First-principles data

According to rev-vdW-DF2, Sb in place of one Mo atom in the top plane of the Mo(111) surface has a height h of Sb above the top atoms of the bare surface of 0.45 Å, a shift of Sb from its lattice site of 0.45 Å, a shortest d(Sb–Mo) of 2.87 Å, a Bader net atomic charge Q(Sb) of -0.32 e and a maximum atomic displacement d_max in the host of 0.07 Å.